Computed values

Y3As4 in I-43d
functional: MS0
mean density of states in a window of roughly ±0.4 eV centred on EF: 0.597 states/eV per atom

Ta6HgAu in P4/mmm, #123
functional: DFT (PBEsol)
mean density of states in a window of roughly ±0.4 eV centred on EF: 0.803 states/eV per atom

Ba3Sc2HfO9 in P-3m1, #164, +1% biaxial strain parallel to (0001)
functional: DFT (r2SCAN)
mean density of states in a window of roughly ±0.4 eV centred on EF: 0.803 states/eV per atom
E(ε) − E(0): 1.961 meV per atom
mean in-plane stress σ∥ (positive = tensile): 2.366 GPa

Mg5Ag6Pb in Immm
functional: MS0
mean density of states in a window of roughly ±0.4 eV centred on EF: 0.257 states/eV per atom

NpH3 in P-3m1, #164, +1.2% biaxial strain parallel to (0001)
functional: hybrid DFT (HSE06)
mean density of states in a window of roughly ±0.4 eV centred on EF: 0.203 states/eV per atom

Ba8InN4 in R-3m, #166
functional: BLYP
remark: doubtful: the average over energy may be far from the value at the Fermi level itself, and can even change the other way
mean density of states in a window of roughly ±0.4 eV centred on EF: 0.532 states/eV per atom

NbPtAg3Pd in Pm, #6, Amm2 ordered phase
functional: DFT (r2SCAN)
mean density of states in a window of roughly ±0.4 eV centred on EF: 0.544 states/eV per atom
total energy with respect to the Pm-ordered phase: -5.361 meV per atom

TiIrGe in Pnma, #62
functional: HISS
mean density of states in a window of roughly ±0.4 eV centred on EF: 0.484 states/eV per atom

Mn2P in I4/mcm
functional: AM05
mean density of states in a window of roughly ±0.4 eV centred on EF: 1.271 states/eV per atom

TiNbW2Al12 in Pmmm, #47
functional: HSE03
mean density of states in a window of roughly ±0.4 eV centred on EF: 0.272 states/eV per atom

FePd8Cu2 in C2/m, +2% biaxial strain in the (001) plane
functional: DFT (PBEsol)
mean density of states in a window of roughly ±0.4 eV centred on EF: 1.027 states/eV per atom
DOS spin polarization near EF: -17.33 %
highest spin moment of any atom: 3.370 μB
E(ε) − E(0): 9.519 meV per atom
mean in-plane stress σ∥ (positive = tensile): 5.263 GPa

Co2AgS4 in Fd-3m, #227
functional: vdW-DF-cx
mean density of states in a window of roughly ±0.4 eV centred on EF: 0.549 states/eV per atom

HfZrSbAs in P3m1, #156
functional: mBEEF
mean density of states in a window of roughly ±0.4 eV centred on EF: 0.273 states/eV per atom
total energy with respect to the P-6m2-ordered phase: 0.799 meV per atom

Mo2Re2SSe7 in Cm, +0.8% uniaxial strain along [001]
functional: rev-vdW-DF2
mean density of states in a window of roughly ±0.4 eV centred on EF: 0.191 states/eV per atom
E(ε) − E(0): 0.541 meV per atom
tension-positive uniaxial stress: 1.126 GPa

Co6Mg3Al2Si in Immm, at 3 GPa
functional: HSEsol
mean density of states in a window of roughly ±0.4 eV centred on EF: 0.199 states/eV per atom

HfZr2Pt4Ge2Si2 in Immm
functional: SOGGA
mean density of states in a window of roughly ±0.4 eV centred on EF: 0.317 states/eV per atom

Sb4S3 in R-3m, #166, -0.5% biaxial strain parallel to (0001)
functional: MS-B86bl
mean density of states in a window of roughly ±0.4 eV centred on EF: 0.112 states/eV per atom

Hf3Nb3Ru4Ir2 in P4/mmm, on the lattice of Hf3Zr3Ru4Ir2
functional: DFT (PBEsol)
mean density of states in a window of roughly ±0.4 eV centred on EF: 1.144 states/eV per atom

NbTa5Mo6 in Immm, #71, at the lattice parameters of NbW5Mo6
functional: DFT (PBEsol)
mean density of states in a window of roughly ±0.4 eV centred on EF: 0.648 states/eV per atom

Ni4Mo3WSe16 in C2
functional: DFT (PBEsol)
mean density of states in a window of roughly ±0.4 eV centred on EF: 0.633 states/eV per atom

Sn13C in I-4m2, #119
functional: DFT (LDA)
mean density of states in a window of roughly ±0.4 eV centred on EF: 0.206 states/eV per atom

Ge7Si6C3 in R3m, #160, pressure: 12 GPa
functional: MGGAC
mean density of states in a window of roughly ±0.4 eV centred on EF: 0.098 states/eV per atom

Zr4RhGa in P4/mcc
functional: DFT (PBEsol)
mean density of states in a window of roughly ±0.4 eV centred on EF: 1.210 states/eV per atom

Ca2Sc3S6 in C2/m, #12
functional: DFT (PBEsol)
mean density of states in a window of roughly ±0.4 eV centred on EF: 0.288 states/eV per atom
VRH shear modulus G: 44.99 GPa
Hill-averaged Young's modulus: 110.3 GPa
isotropic Poisson ratio (VRH): 0.226
aggregate compressional wave velocity VP: 6.538 km s⁻¹
polycrystalline shear wave velocity: 3.889 km s⁻¹

Ti3Ni4 in R-3, #148, pressure: 9 GPa
functional: DFT (r2SCAN)
mean density of states in a window of roughly ±0.4 eV centred on EF: 0.755 states/eV per atom

ordered In2.5Ga0.5Se4 in I-4, #82
functional: hybrid DFT (HSE06)
mean density of states in a window of roughly ±0.4 eV centred on EF: 0.227 states/eV per atom

HfZr2VN4 in Cm, #8, -0.75% [100] uniaxial strain
functional: hybrid DFT (HSE06)
mean density of states in a window of roughly ±0.4 eV centred on EF: 0.189 states/eV per atom
highest spin moment of any atom: 1.875 μB

HfZr2Ni4Ge4 in Immm, #71, +0.5% [100] uniaxial strain
functional: DFT (PBEsol)
mean density of states in a window of roughly ±0.4 eV centred on EF: 0.435 states/eV per atom
E(ε) − E(0): 0.262 meV per atom
tension-positive uniaxial stress: 1.128 GPa

HfTi2Fe3Rh3Ga3 in Imm2, on the lattice of HfTi2Fe3Co3Ga3
functional: DFT (PBEsol)
mean density of states in a window of roughly ±0.4 eV centred on EF: 0.229 states/eV per atom

Hf2TiFe4Ge4 in Immm, #71
functional: DFT (r2SCAN)
mean density of states in a window of roughly ±0.4 eV centred on EF: 0.565 states/eV per atom
DOS spin polarization near EF: -38.98 %
highest spin moment of any atom: 2.386 μB

AlInBi4Se8 in P2/m, #10
functional: DFT (r2SCAN)
mean density of states in a window of roughly ±0.4 eV centred on EF: 0.356 states/eV per atom

TiVO4 in I41md, #109
functional: AM05
mean density of states in a window of roughly ±0.4 eV centred on EF: 0.332 states/eV per atom
DOS spin polarization near EF: 81.95 %
highest spin moment of any atom: 0.923 μB